First-principles data

crystal; space group; case; functional; remark; result
zincblende GaAs; F-43m; Be_Ga-Ga_As, charge -1, atom: As with 1 Be at 2.21 Å and 3 Ga at 2.46 to 2.47 Å, 2.2 Å from the defect; r2SCAN ΔSCF; "such values missed their lab check; one k-point can split like atoms by about 0.3 eV"; "ΔBE(As 3d) vs. defect-free bulk -0.28 eV; initial-state contribution to the As 3d core-level shift relative to the perfect crystal -0.32 eV; final-state relaxation contribution to the As 3d BE shift from the perfect-lattice value 0.04 eV"
Al2O3 on As-terminated In0.5Ga0.5As(001); -; "As atom (bonded to 1 O at 1.79 Å, 1 Ga at 2.56 Å and 1 In at 2.70 Å; bonded to the added O; 0.9 Å into the In0.5Ga0.5As from the interface) at an As dangling bond (backed by one As, one Ga and one In) with O in place of the As (charge 0; 1.5 Å into the In0.5Ga0.5As from the interface) in a stack"; r2SCAN ΔSCF on HSE06 geometries; "atoms' shifts narrowly missed their lab check; one small model of the interface; the alloy is an ordered stand-in"; As 3d core-level shift relative to the mean binding energy inside defect-free In0.5Ga0.5As 0.42 eV